At the r²SCAN ΔSCF on r²SCAN+rVV10 geometries level, a surface Zr atom (bonded to 6 O, and to N of the adsorbate; 1.0 Å below the adsorbate-free surface's top heavy atom) beside the adsorbed product of the step O-H* + O-Hf(C5H5)(NMe2)2* → (O)2Hf(C5H5)(NMe2)* + HNMe2 (earlier: HfCp(NMe2)3 binds at O-H and loses NMe2 as HNMe2) on hydroxylated (001) surface of monoclinic ZrO₂ with 7.5 bridging OH groups per nm² (at a coverage of 0.93/nm²) (remark: its lab check passed, but had no case like this; the product may have lower forms; less sure for a transition metal in a compound) shows an EB(Zr 3d5/2) − EB(substrate Zr 3d5/2) of -0.09 eV, an initial-state contribution to the Zr 3d5/2 core-level shift relative to the substrate peak of -0.12 eV and a Zr 3d5/2 XPS shift due to final-state effects, measured from the substrate's own peak of 0.03 eV.

According to r²SCAN ΔSCF on r²SCAN+rVV10 geometries, a Zr atom (bonded to 4 N, and to 2 Ir of the surface) of intact adsorbed Zr(NEtMe)4 on Ir(111) (clean surface) (at a coverage of 0.63/nm²) (remark: not checked against measurements; less sure for a transition metal in a compound) has a core-level Zr 3d5/2 binding-energy shift (relative to Zr bonded to 4 N in gaseous Zr(NEtMe)4, after adding the adsorbate-free surface's work function) of 0.56 eV, an initial-state part of the Zr 3d5/2 shift (relative to Zr bonded to 4 N in gaseous Zr(NEtMe)4, after adding the adsorbate-free surface's work function) of 2.62 eV and a final-state (screening) part of the Zr 3d5/2 shift (relative to Zr bonded to 4 N in gaseous Zr(NEtMe)4, after adding the adsorbate-free surface's work function) of -2.06 eV.

According to r²SCAN ΔSCF on r²SCAN+rVV10 geometries, a Zr atom (bonded to 3 N and 5 C, and to 2 O of the surface) of intact adsorbed ZrCp(NMe2)3 on bare (1̄11) surface of monoclinic HfO₂ (at a coverage of 0.76/nm²) (remark: not checked against measurements; less sure for a transition metal in a compound) has a ΔBE Zr 3d5/2 vs. isolated ZrCp(NMe2)3 molecule (Zr bonded to 3 N and 5 C) of 0.76 eV, an initial-state part of the Zr 3d5/2 shift (relative to Zr bonded to 3 N and 5 C in gaseous ZrCp(NMe2)3) of 1.78 eV and a final-state (screening) part of the Zr 3d5/2 shift (relative to Zr bonded to 3 N and 5 C in gaseous ZrCp(NMe2)3) of -1.02 eV.

At the r²SCAN ΔSCF on r²SCAN+rVV10 geometries level, a Zr atom (bonded to 4 N, and to N of the surface) of intact adsorbed Zr(NEtMe)4 on distorted form of the adsorbate-free c-TaN(100) surface (at a coverage of 0.65/nm²) (remark: not checked against measurements; the thin slab distorts; the surface is metastable, as it has a lower form; the slab is probably too thin, so it may be 0.4 eV off; less sure for a transition metal in a compound) shows a core-level Zr 3d5/2 binding-energy shift (relative to Zr bonded to 4 N in gaseous Zr(NEtMe)4, after adding the adsorbate-free surface's work function) of -1.34 eV, an initial-state part of the Zr 3d5/2 shift (relative to Zr bonded to 4 N in gaseous Zr(NEtMe)4, after adding the adsorbate-free surface's work function) of 1.53 eV and a final-state (screening) part of the Zr 3d5/2 shift (relative to Zr bonded to 4 N in gaseous Zr(NEtMe)4, after adding the adsorbate-free surface's work function) of -2.87 eV.

According to HSE06 ΔSCF on r²SCAN+rVV10 geometries, a Zr atom (in C6H16N2Zr; bonded to 2 N, and to 3 O of the surface) of the adsorbed product of the step O-H* + O-Zr(NEtMe)3* → (O)2Zr(NEtMe)2* + HNEtMe (earlier: Zr(NEtMe)4 binds at O-H and loses NEtMe as HNEtMe) on hydroxylated hexagonal La₂O₃(0001) (10.0 OH/nm²) (at a coverage of 0.83/nm²) (remark: not checked against measurements; one of several forms of this termination; the surface is metastable, as it has a lower form; the product may have lower forms; a little less sure, as it converged slowly; less sure for a transition metal in a compound) has a core-level Zr 3d5/2 binding-energy shift (relative to Zr bonded to 4 N in gaseous Zr(NEtMe)4) of -1.47 eV.

At the HSE06 ΔSCF on r²SCAN+rVV10 geometries level, a Zr atom (bonded to 4 Cl, and to 2 N of the surface) of intact adsorbed ZrCl4 on clean (101̄0) surface of GaN (at a coverage of 1.01/nm²) (remark: not checked against measurements; less sure, as electrons probably drifted into a level that the hole pulls down; less sure for a transition metal in a compound) shows a XPS chemical shift of Zr 3d5/2 vs. Zr bonded to 4 Cl in ZrCl₄(g) of -2.15 eV.

According to HSE06 ΔSCF on r²SCAN+rVV10 geometries, a Zr atom (in C6H18N3Zr; bonded to 3 N, and to 4 O of the surface) of the adsorbed product of the step O-H* + Zr(NMe2)4 → O-Zr(NMe2)3* + HNMe2 on hydroxylated β-Ga2O3(010), with 5.8 terminal OH and 5.8 bridging OH per nm² (coverage 0.73 per nm²) (remark: not checked against measurements; the product may have lower forms; less sure for a transition metal in a compound) has a ΔEB(Zr 3d5/2) vs. Zr bonded to 4 N in the free Zr(NMe2)4 molecule of 0.47 eV.

According to PBEsol ΔSCF on r²SCAN+rVV10 geometries, a Zr atom (in C12H33N4Zr; bonded to 4 N, and to O of the surface) of reacted Zr(NEtMe)4 (turned into C12H33N4Zr (with H from the slab, on O)) on β-Si3N4(0001) with 6.0 OH and 6.0 NH per nm² (coverage 0.67 per nm²) (remark: not checked against measurements; the surface is metastable, as it has a lower form; other products may be lower; less sure for a transition metal in a compound) has a core-level Zr 3d5/2 binding-energy shift (relative to Zr bonded to 4 N in gaseous Zr(NEtMe)4) of 0.49 eV.

At the PBEsol ΔSCF on r²SCAN+rVV10 geometries level, a Zr atom (bonded to 4 N, and to O of the surface) of intact adsorbed Zr(NMe2)4 on 4H-SiC(0001), with one OH on each top Si atom (coverage 1.02 per nm²) (remark: not checked against measurements; an idealized termination; at best metastable, as a reacted form is lower; less sure for a transition metal in a compound) shows a ΔEB(Zr 3d5/2) vs. Zr bonded to 4 N in the free Zr(NMe2)4 molecule of 0.11 eV.